r2SCAN run on tetragonal CaLa2InC [P4/mmm, no. 123] finished: abs(C_Q) for La = 151 MHz, highest ν_NQR(La) = 31.9 MHz, V_zz at the In nucleus = 0.62 ×10²¹ V/m², quadrupole asymmetry parameter for indium = 0.00, abs(C_Q) for In = 11.5 MHz, highest ν_NQR(In) = 1.92 MHz